Calculated properties

bare Si(001)-2×1 in a supercell containing four dimers, neutral In atom on Si's site, 1.18 nm² surface cell; RPBE//r²SCAN+rVV10 (remark: r2SCAN+rVV10 missed its lab check; may include the trapping of the dopant's carrier); segregation energy from the ninth to the sixth atomic layer, negative if favourable: -0.05 eV